DFT results

Task: estimate the r2SCAN meta-GGA result for In2GaAl2Sb5 in I-4m2.
Answer: effective mass of electrons 0.05 m_0